{"formula": "monoclinic AgZnGaSe3", "sg": "Cm", "case": "uniaxially strained by +1.5% along [010]", "xc": "DFT-HSE06", "calculated smallest direct gap [eV]": 1.089, "energy relative to the unstrained cell [meV/atom]": 1.052, "uniaxial stress, positive in tension [GPa]": 0.916}